- HfAgSi (space group No. 187): r2SCAN colour CIELAB (L*) 76, colour CIELAB (a*) 1, colour CIELAB (b*) 1, colour CIELAB (C*) 2